First-principles data

[r2SCAN on HSE06 geometries] baddeleyite-type HfO2, Lu-Lu pair (Lu_Hf–Lu_Hf), charge -1, spin 1/2, about C1 symmetry, nucleus: Lu with 7 O at 2.15 to 2.32 Å, part of the defect, 2.3 Å from the atom with the most spin (remark: this charge is never the stable one): Voronoi spin population of the atom = 0.007 electrons
[HSE06 hybrid DFT] 4H-SiC (P63mc), C on Si's site next to interstitial C, 4H polytype, charge -1, spin 1/2, on the quasi-cubic site of Si, about Cs symmetry, nucleus: Si with 4 C at 1.88 Å, 2.72 Å from the atom with the most spin, mean of 2 alike: Voronoi spin population of the atom = 0.030 electrons, integrated s spin density inside the atomic PAW sphere = 0.007 electrons, integrated p spin density inside the atomic PAW sphere = 0.009 electrons, d-orbital spin population in the atom's PAW sphere = 0.004 electrons